First-principles data

r2SCAN on HSE06 geometries predicts that the C–N complex (CO–NO) in α-quartz SiO2 (P3221) (charge 0, spin 1/2, about C1 symmetry, nucleus: O with 2 Si at 1.61 to 1.62 Å, 2.75 Å from the atom with the most spin) has a quadrupole coupling eQVzz/h of ¹⁷O of -4.77 MHz and a net spin on the atom (in its Voronoi cell) of 0.021 electrons.

r2SCAN on HSE06 geometries gives a B interstitial (B_i) in m-HfO2 (charge 0, spin 1/2, about C1 symmetry, nucleus: O with 3 Hf at 2.01 to 2.11 Å, 2.63 Å from the atom with the most spin) (remark: this charge is never the stable one) a quadrupole coupling eQVzz/h of ¹⁷O of 0.70 MHz and a net spin on the atom (in its Voronoi cell) of 0.025 electrons.